Computed values

Within r2SCAN+rVV10, the reaction SiMe3(NEt2) → C7H18NSi* + H* (by C-H scission; SiMe3(NEt2) = (diethylamino)trimethylsilane) on bare W(110) (1.13 nm² cell) is found to have a C–H separation at the saddle point for the bond that breaks of 1.37 Å, a lower bound on the saddle-point imaginary frequency of 895 cm^-1 and a ZPE contribution to the energy of the transition state measured from the separated reactants of -0.16 eV.

The etch step (*Si)(*SiH)2SiH + CF3(g) → (*Si)(*SiH)2Si• + CHF3(g) (CF3• taking H) on hydrogen-terminated silicon (110) with one Si-H bond per top-layer atom (lateral cell size: 1.25 nm²) was studied in r2SCAN+rVV10, where its C-H distance at the transition state (a bond that the reaction forms) equals 1.88 Å and its silicon–hydrogen separation in the transition state for the bond that breaks equals 1.55 Å.

Within r2SCAN+rVV10, the reaction thiophene → C4H3S* + H* (by C-H scission) on clean copper (111) surface (0.88 nm² periodic slab model) is found to have a C–H separation at the saddle point for the bond that breaks of 1.62 Å, a lower bound on the saddle-point imaginary frequency of 1210 cm^-1 and a ZPE contribution to the energy of the transition state measured from the separated reactants of -0.19 eV.

Within r2SCAN+rVV10, the reaction IMe → C5H7N2* + H* (by C-H scission; IMe = 1,3-dimethylimidazol-2-ylidene) on clean ruthenium (0001) surface (1.01 nm² periodic slab model) is found to have a C–H separation at the saddle point for the bond that breaks of 1.46 Å, a lower bound on the saddle-point imaginary frequency of 998 cm^-1 and a ZPE contribution to the energy of the transition state measured from the separated reactants of -0.15 eV.

The reaction Ru(dmbd)(CO)3 → C9H9O3Ru* + H* (by C-H scission, on the surface's metal atoms; Ru(dmbd)(CO)3 = tricarbonyl(2,3-dimethylbutadiene)ruthenium) on Mo(110), with half a layer of O in threefold hollows (2×1) (1.12 nm² cell) was studied in r2SCAN+rVV10, where its C–H separation at the saddle point for the bond that breaks equals 1.61 Å and its lower bound on the saddle-point imaginary frequency equals 969 cm^-1.

Within r2SCAN+rVV10, the reaction Mo(MeCp)(CO)2(NO) → C8H6MoNO3* + H* (by C-H scission; Mo(MeCp)(CO)2(NO) = dicarbonyl(methylcyclopentadienyl)(nitrosyl)molybdenum) on clean platinum (111) surface (1.07 nm² periodic slab model) (remark: its electronic state is in doubt) is found to have a C–H separation at the saddle point for the bond that breaks of 1.51 Å and a lower bound on the saddle-point imaginary frequency of 828 cm^-1.

The reaction CH3* + H* → CH4(g) (recombinative desorption) at the two atoms of one dimer (Ge-CH3 and Ge-H) on (001)-oriented Si with an otherwise Cl-saturated 2×1 surface reconstruction (computational cell spanning 2.36 nm^2) was studied in r2SCAN+rVV10, where its saddle-point distance R(C···H) of the bond formed in the reaction equals 1.48 Å, its saddle-point distance R(Ge···C) of the bond broken in the reaction equals 2.18 Å, its saddle-point distance R(Ge···H) of the bond broken in the reaction equals 1.95 Å and its lower limit on νi of the TS imaginary mode equals 1317 cm^-1.